formula & symmetry & system & theory & result \\
\hline
barium yttrium oxide Ba₅YO₆ & No. 12 & - & r2SCAN meta-GGA & line resistivity at 8 nm linewidth and 300 K (square cross-section, r2SCAN with any spin-orbit coupling correction) 91.1 μΩ-cm; Drude relaxation time at room temperature (r2SCAN, with any spin-orbit correction) 13.0 fs; phonon contribution to the resistivity at 77 K from Ziman's formula with the r2SCAN functional and any spin-orbit coupling (SOC) correction 7.96 μΩ-cm; plasma energy ħω_p calculated with r2SCAN, including any SOC shift 2.55 eV; temperature coefficient of the phonon-limited resistivity at room temperature (r2SCAN, with any spin-orbit correction) 0.382 % per K; resistivity anisotropy ρ_max/ρ_min 2.14 \\
Y₄CN & No. 12 & spin-orbit: if heavy & r2SCAN meta-GGA & line resistivity at 8 nm linewidth and 300 K (square cross-section, r2SCAN with any spin-orbit coupling correction) 49.3 μΩ-cm \\